Simulation summary

## Ba<sub>3</sub>Ti<sub>2</sub>O<sub>6</sub> (space group I4/mmm)
r²SCAN results
net magnetization: 0.00 μB/atom

## LiCaAuGe (space group F-43m)
r²SCAN results
mean atomic volume: 19.9 A^3/atom

## MnRuOs (space group Amm2)
r²SCAN results
mean atomic volume: 13.5 A^3/atom

## LaAgAu (space group Cmcm)
r²SCAN results
formation energy: -0.62 eV per atom